The (110) surface of RbScO₂ (rubidium scandium oxide) (I-42d) (8.4 Å thick layer) was studied in HSE06, where its surface energy equals 1.0 J m-2.
A sheet of InGaSe₂ (indium gallium selenide) (Pmm2) (1L nanosheet) was studied in r²SCAN+D3(BJ), where its VBM depth below vacuum equals 6.0 eV.